DFT results

compound; symmetry; theory; result
Ni5GaP; No. 123; r²SCAN; "Ni 3d partial density of states at the Fermi level per eV per Ni atom 0.14; Ga 4s partial density of states at the Fermi level per eV per Ga atom 0.029; Ga 4p partial density of states at the Fermi level per eV per Ga atom 0.096; P 3p partial density of states at the Fermi level per eV per P atom 0.084"
BaFeN3; No. 63; r²SCAN; "Ba 5p orbital occupancy per atom 6.0; barium 5p band centre (filled states only, valence band top at zero) -13.31 eV; Fe 3d orbital occupancy per atom 6.3; iron 3d band centre (filled states only, valence band top at zero) -3.40 eV; N 2p orbital occupancy per atom 3.8; nitrogen 2p band centre (filled states only, valence band top at zero) -4.98 eV"